First-principles data

Within r²SCAN, As substituting for Si at the Σ19 (331)[1-10] symmetric tilt grain boundary in diamond-cubic Si (substituting on the most open Si site, charge 0, one solute atom per 0.97 nm²) (remark: not checked against measurements; a carrier is delocalized, so it depends on the cell's size) is found to have an E_seg vs. substitutional solute in bulk Si (E_seg < 0: segregation favored) of 0.00 eV.